Computed values

formula  symmetry  functional  splitting of the top two valence bands [eV]
SnGa4S7  Pmn2_1, orthorhombic  DFT-r2SCAN  0.00